Simulation summary

According to PET-OMat-S (machine-learned potential), WSiC2 (P3m1) (+1.12% [11-20]/[0001] shear strain) (remark: doubtful) has an energy relative to the unstrained cell of 0.226 meV/atom and a shear stress of 0.557 GPa.